Task: estimate the WC result for Sc$_4$Cu$_3$Ag in Im$\bar{3}$m, #229 (remark: doubtful: it includes the strain energy of another functional's geometry).
Answer: formation energy referenced to the Pm$\bar{3}$m phases of ScAg and ScCu 21.31 meV atom⁻¹